Calculated properties

When monoclinic GeSi2 (space group C2/m) (uniaxial strain ∥ [100]: +1.2%) is calculated with MACE-MPA-0 (machine-learned potential), the lowest zone-center optical phonon frequency (negative if imaginary) is 109.9 cm^-1.
We ran PET-OMat-S (machine-learned potential) on rhombohedral HgZnS2 (space group R3m) and found that its lowest zone-center optical phonon frequency (negative if imaginary) is 41.51 cm^-1.
When hcp Hf (space group P63/mmc) (-1.5% biaxial strain in the (10-10) plane) is calculated with DFT (PBEsol), the lowest zone-center optical phonon frequency (negative if imaginary) is 79.11 cm^-1.
When trigonal Zn2SbI (space group P3m1) is calculated with MACE-MPA-0+D3(BJ) (machine-learned potential), the lowest zone-center optical phonon frequency (negative if imaginary) is 26.20 cm^-1.
When B4 MgO (under biaxial strain of +3% in the (11-20) plane) is calculated with DFT (PBEsol), the lowest zone-center optical phonon frequency (negative if imaginary) is 172.3 cm^-1.
When tetragonal InAlSb2 (space group P-4m2) (uniaxial strain ∥ [100]: +0.5%) is calculated with PET-MAD-S 1.6 (machine-learned potential), the lowest zone-center optical phonon frequency (negative if imaginary) is 48.93 cm^-1.
We ran GFN1-xTB (tight binding) on trigonal Ga3PAs2 (space group P3m1) (under biaxial strain of +0.75% in the (0001) plane) and found that its lowest zone-center optical phonon frequency (negative if imaginary) is 46.98 cm^-1.
We ran SevenNet-l3i5 (machine-learned potential) on tetragonal LuTaO4 (space group P-4m2) and found that its lowest zone-center optical phonon frequency (negative if imaginary) is -158.0 cm^-1.
When KMgBi (space group P4/nmm) is calculated with SevenNet-0 (machine-learned potential), the lowest zone-center optical phonon frequency (negative if imaginary) is 50.26 cm^-1.
When orthorhombic Pb2BiTaO6 (space group Amm2) is calculated with DFT (PBEsol), the lowest zone-center optical phonon frequency (negative if imaginary) is 41.13 cm^-1.
We ran DFT (PBEsol) on V2CSi (space group R-3m) and found that its lowest zone-center optical phonon frequency (negative if imaginary) is 154.7 cm^-1.
We ran GFN1-xTB (tight binding) on tetragonal SnSi9 (space group I-4m2) (under uniaxial strain of +1% in the [001] direction, other dimensions fixed) and found that its lowest zone-center optical phonon frequency (negative if imaginary) is 56.34 cm^-1.
When trigonal HfMoC (space group P3m1) is calculated with PET-OMat-S (machine-learned potential), the lowest zone-center optical phonon frequency (negative if imaginary) is 135.4 cm^-1.
We ran vdW-DF2 on trigonal PbZnSSe (space group P3m1) and found that its lowest zone-center optical phonon frequency (negative if imaginary) is 25.26 cm^-1.
We ran rev-vdW-DF2 on tetragonal ZnSnO2 (space group P4mm) and found that its lowest zone-center optical phonon frequency (negative if imaginary) is 145.9 cm^-1.
When tetragonal CdZn2P2 (space group P-42m) is calculated with PET-OMat-S (machine-learned potential), the lowest zone-center optical phonon frequency (negative if imaginary) is -40.55 cm^-1.
When hexagonal TaB2 is calculated with DFT (PBE), the lowest zone-center optical phonon frequency (negative if imaginary) is 401.2 cm^-1.
When GaSbO4 (space group P3121) is calculated with DFT (PBE), the lowest zone-center optical phonon frequency (negative if imaginary) is 26.88 cm^-1, the average high-frequency dielectric constant is 3.451, the isotropically averaged refractive index n(λ → ∞) is 1.858 and the birefringence Δn (n_e − n_o) is 0.038.
When tetragonal SnCdSeTe (space group P4/mmm) is calculated with DFT (PBE), the lowest zone-center optical phonon frequency (negative if imaginary) is -51.95 cm^-1.
When rhombohedral HgZnTe2 (space group R3m) ((11-20) plane strained biaxially by +3.6%, remaining dimensions unchanged) is calculated with DFT (PBE), the lowest zone-center optical phonon frequency (negative if imaginary) is 33.20 cm^-1.
When orthorhombic W2GeSi3 (space group Cmmm) (uniaxial strain ∥ [100]: -2%) is calculated with DFT (PBEsol), the lowest zone-center optical phonon frequency (negative if imaginary) is 119.8 cm^-1.
When wurtzite AlAs (space group P63mc) is calculated with GFN1-xTB (tight binding), the lowest zone-center optical phonon frequency (negative if imaginary) is 38.35 cm^-1.
When orthorhombic TaNbO4 (space group Pmmm) is calculated with SevenNet-0 (machine-learned potential), the lowest zone-center optical phonon frequency (negative if imaginary) is 48.33 cm^-1.
When B2 IrAl (space group Pm-3m) (uniaxial strain ∥ [111]: -1%) is calculated with MACE-MPA-0 (machine-learned potential), the lowest zone-center optical phonon frequency (negative if imaginary) is 253.4 cm^-1.
We ran MACE-MPA-0 (machine-learned potential) on monoclinic Ge3CO8 (space group C2) and found that its lowest zone-center optical phonon frequency (negative if imaginary) is 72.84 cm^-1.
We ran DFT (PBEsol) on tetragonal Cs2Ag2TiTe4 (space group P42/mcm) and found that its lowest zone-center optical phonon frequency (negative if imaginary) is 25.56 cm^-1.
When an isolated sheet of GeBi2Te4 (strained -1% along both in-plane axes) is calculated with MACE-MPA-0 (machine-learned potential), the lowest zone-center optical phonon frequency (negative if imaginary) is 25.51 cm^-1.
We ran DFT (PBEsol) on hexagonal Ga2AlN3 (space group P63mc) ([0001]–[11-20] shear strain: +1.12%) and found that its lowest zone-center optical phonon frequency (negative if imaginary) is 79.72 cm^-1, its average high-frequency dielectric constant is 5.346 and its isotropically averaged refractive index n(λ → ∞) is 2.312.
We ran DFT (PBE) on NaTl-type LiIn (constrained to the LiCd lattice) and found that its lowest zone-center optical phonon frequency (negative if imaginary) is 139.6 cm^-1.
When a sheet of SnSeTe (+2.4% biaxial strain in its plane) is calculated with DFT (r2SCAN), the lowest zone-center optical phonon frequency (negative if imaginary) is 86.00 cm^-1.
We ran DFT (PBEsol) on AlNbO4 (space group P-1) and found that its lowest zone-center optical phonon frequency (negative if imaginary) is 81.27 cm^-1, its average high-frequency dielectric constant is 4.535 and its isotropically averaged refractive index n(λ → ∞) is 2.130.
When orthorhombic Ti2TaNbRu4 (space group Pmmm) is calculated with DFT (PBE), the lowest zone-center optical phonon frequency (negative if imaginary) is 105.4 cm^-1.